Simulation summary

Compound, Case, Functional, Remark, εF − εv [eV], Doping-induced increase in optical bandgap [eV]
SnO2 (P42/mnm) heavily doped with Nb to 1.7×10²¹ cm⁻³ (6.25% substitution of Sn), "periodic neutral impurities, r2SCAN lattice of the undoped host, spin-orbit coupling neglected", TASK on r²SCAN geometries, "the same calculation in HSE06 missed its lab check; dopant states pin the Fermi level, so the carrier count is an estimate", 3.153, 0.538